Relaxed structures from a DFT study of a free-standing (111) film of 5 cation layers cut from polar orthorhombic (Pca21) ZrO2; polar axis c, with 4 × (O replaced by NH) on each face per 46 Å² cell

They can include metastable forms, forms that only their symmetry keeps from distorting, and reference structures, such as a clean host or a free molecule. Many lattices were held, and may come from another functional. Learned potentials proposed many of the starting structures, and made any amorphous part.

A film (8 H, 8 N, 32 O and 20 Zr atoms), relaxed in r2SCAN+rVV10:
68
Lattice="7.1749 0 0 3.5716 6.3778 0 0 0 30.2" pbc="T T F"
H 0.438 0.295 7.013
H 8.684 5.784 7.042
H 3.492 2.466 7.118
H 5.414 5.914 7.219
N 4.631 6.317 7.738
N 3.524 2.526 8.14
N 8.726 5.752 8.062
O 6.942 2.501 8.59
Zr 5.177 1.405 9.113
Zr 1.733 1.684 9.146
Zr 3.363 4.769 9.137
Zr 7.247 4.563 9.31
O 3.349 0.267 9.802
O 5.221 4.346 9.818
N 8.976 3.662 9.915
O 6.618 0.169 10.165
O 4.71 2.02 10.998
O 1.561 1.429 11.174
O 7.168 4.614 11.45
O 3.396 4.517 11.929
Zr 3.452 0.451 11.96
Zr 8.84 3.371 12.118
Zr 5.346 3.715 12.06
Zr 7.167 0.27 12.224
O 6.943 2.309 12.748
O 5.404 5.803 12.812
O 5.191 0.06 12.862
O 2.977 2.096 13.179
O 8.292 4.062 14.019
O 5.132 3.541 14.097
O 7.194 0.234 14.403
Zr 7.036 2.497 14.934
O 3.381 0.134 14.996
Zr 8.929 5.74 15.022
Zr 5.23 5.44 15.133
Zr 3.552 2.292 15.207
O 3.343 4.321 15.741
O 5.405 1.463 15.755
O 1.576 2.07 15.842
O 6.507 4.092 16.176
O 4.693 6.048 17.03
O 8.729 5.551 17.075
O 3.606 2.268 17.41
Zr 3.421 4.5 17.894
O 6.926 2.153 18.003
Zr 5.22 1.069 18.121
Zr 1.755 1.359 18.103
Zr 7.152 4.328 18.148
O 8.968 3.485 18.726
O 6.942 6.33 18.717
O 5.154 4.086 18.869
O 10.065 6.063 19.178
O 4.712 1.672 20.045
N 1.523 1.177 20.141
O 7.176 4.318 20.343
Zr 3.433 0.101 20.949
Zr 5.327 3.473 20.884
Zr 8.732 2.984 21.028
O 3.339 4.058 21.034
Zr 10.601 6.363 21.145
O 8.728 6.059 21.881
N 6.845 2.176 21.964
N 5.307 5.502 21.976
N 2.836 1.794 22.5
H 6.639 2.116 22.965
H 3.542 2.3 23.029
H 5.312 5.322 22.983
H 2.342 1.231 23.187

A film (8 H, 8 N, 32 O and 20 Zr atoms), relaxed in r2SCAN+rVV10:
68
Lattice="7.1749 0 0 3.5716 6.3778 0 0 0 30.2" pbc="T T F"
H 0.528 0.288 6.987
H 8.677 5.724 7.044
H 3.514 2.566 7.162
H 5.49 5.888 7.259
N 4.678 6.286 7.734
N 8.758 5.737 8.063
N 3.488 2.605 8.186
N 6.983 2.543 8.631
Zr 5.234 1.434 9.11
Zr 1.693 1.694 9.123
Zr 3.411 4.8 9.059
Zr 7.244 4.551 9.329
O 3.339 0.265 9.802
O 5.203 4.472 9.874
O 9.053 3.72 9.978
O 6.568 0.1 10.204
O 4.71 2.057 11.002
O 1.541 1.488 11.163
O 7.209 4.573 11.448
Zr 3.459 0.458 11.922
O 3.391 4.5 12.044
Zr 5.358 3.715 12.08
Zr 7.166 0.268 12.235
Zr 8.858 3.378 12.202
O 6.943 2.295 12.796
O 5.426 5.811 12.795
O 5.177 0.056 12.875
O 2.966 2.06 13.209
O 5.139 3.536 14.12
O 8.289 4.044 14.06
O 7.198 0.215 14.42
O 3.382 0.113 15.046
Zr 7.028 2.476 14.97
Zr 8.934 5.736 15.048
Zr 3.549 2.273 15.23
Zr 5.23 5.428 15.155
O 5.404 1.444 15.779
O 3.34 4.303 15.762
O 1.576 2.053 15.869
O 6.495 4.071 16.208
O 8.73 5.533 17.1
O 4.687 6.03 17.053
O 3.608 2.25 17.435
Zr 3.42 4.48 17.916
O 6.924 2.131 18.027
Zr 1.756 1.339 18.126
Zr 5.218 1.047 18.153
Zr 7.15 4.308 18.174
O 6.94 6.31 18.743
O 8.967 3.465 18.751
O 5.151 4.068 18.897
O 10.062 6.041 19.207
O 4.709 1.652 20.072
N 1.52 1.156 20.164
O 7.174 4.298 20.369
Zr 5.325 3.453 20.912
Zr 3.431 0.079 20.975
Zr 8.731 2.963 21.052
O 3.337 4.037 21.064
Zr 10.599 6.343 21.173
O 8.726 6.041 21.907
N 6.843 2.155 21.99
N 5.306 5.481 22.003
N 2.833 1.773 22.526
H 6.639 2.096 22.991
H 5.309 5.304 23.011
H 3.538 2.281 23.053
H 2.339 1.211 23.213

A film (8 H, 8 N, 32 O and 20 Zr atoms), relaxed in r2SCAN+rVV10:
68
Lattice="7.1749 0 0 3.5716 6.3778 0 0 0 30.1" pbc="T T F"
H 0.444 0.135 7.018
H 8.827 5.73 7.004
H 6.943 2.451 7.184
H 5.381 5.696 7.23
N 4.644 6.18 7.746
N 8.753 5.763 8.022
O 3.502 2.398 8.196
N 6.968 2.493 8.208
Zr 5.133 1.428 9.003
Zr 1.788 1.647 9.032
Zr 7.249 4.544 9.171
Zr 3.353 4.81 9.245
O 3.339 0.218 9.725
O 5.238 4.193 9.709
N 8.921 3.619 9.818
O 6.629 0.247 10.099
O 4.724 1.964 10.95
O 1.581 1.412 11.086
O 7.152 4.594 11.363
O 3.405 4.524 11.657
Zr 3.457 0.423 11.867
Zr 5.35 3.685 11.949
Zr 8.832 3.352 12.008
Zr 7.173 0.283 12.153
O 6.957 2.304 12.666
O 5.384 5.784 12.725
O 5.206 0.009 12.771
O 2.996 2.112 13.074
O 8.317 4.043 13.929
O 5.129 3.538 13.998
O 7.193 0.229 14.324
O 3.382 0.13 14.878
Zr 7.044 2.496 14.855
Zr 8.926 5.731 14.931
Zr 5.232 5.432 15.034
Zr 3.555 2.289 15.106
O 5.402 1.462 15.66
O 3.349 4.316 15.652
O 1.583 2.059 15.752
O 6.52 4.096 16.079
O 4.707 6.04 16.939
O 8.731 5.551 16.986
O 3.609 2.263 17.32
Zr 3.427 4.497 17.801
O 6.931 2.151 17.9
Zr 5.222 1.069 18.033
Zr 1.76 1.355 18.011
Zr 7.156 4.328 18.058
O 8.971 3.485 18.635
O 6.948 6.328 18.631
O 5.159 4.078 18.777
O 10.073 6.062 19.085
N 1.526 1.178 20.05
O 4.722 1.668 19.957
O 7.179 4.316 20.253
Zr 5.331 3.472 20.795
Zr 3.437 0.099 20.861
Zr 8.736 2.984 20.938
O 3.344 4.057 20.944
Zr 10.604 6.364 21.053
O 8.732 6.057 21.791
N 6.849 2.176 21.875
N 5.311 5.502 21.886
N 2.842 1.794 22.408
H 6.644 2.113 22.876
H 3.548 2.302 22.935
H 5.309 5.321 22.892
H 2.348 1.232 23.096
